## O-vacancy–2F complex near the interface of a SiO2 overlayer on GaN(1-100), z = 0.7 Å into amorphous SiO2, with z = 0 at interface 1
DFT-HSE06 results
remark: one site in one model; not checked against measurements
binding energy (positive if bound) relative to 2 separate atoms of interstitial F 3.2 Å into the amorphous SiO2 (Fermi level at the VBM of GaN): 7.85 eV
binding energy (positive if bound) relative to 2 separate atoms of interstitial F 3.2 Å into the amorphous SiO2 (Fermi level at mid-gap of GaN): 5.14 eV
binding energy (positive if bound) relative to 2 separate atoms of interstitial F 3.2 Å into the amorphous SiO2 (Fermi level at the CBM of GaN): 1.93 eV